First-principles data

| Formula | System | Theory | Remark | per-cell infrared absorption intensity for light polarized normal to the surface [km/mol] |
|---|---|---|---|---|
| hydroxylated monoclinic HfO2(-111), with 2.3 terminal OH and 2.3 bridging OH per nm² | band of the antisymmetric Hf-O stretch of O bonded to three Hf and W (mixed with the Hf-F stretch of F bonded to Hf and W; one mode per cell) at the reacting site after the step O-H* + WF6 → O-WF5* + HF, 1.3 nm² cell | r2SCAN+rVV10 | not checked against measurements; other bonds also changed, which the equation doesn't show; the product may have lower forms | 2.0 |
| Si(100)-(2×1):H with one H bonded to each Si of every dimer | band of the bend of SiH bonded to three Si (2 modes per cell) at the reacting site before the step Si-H* + Si(nPr)(OMe)3 → Si-Si(nPr)(OMe)2* + MeOH, lateral cell size 1.2 nm² | r2SCAN+rVV10 | not checked against measurements | 0.2 |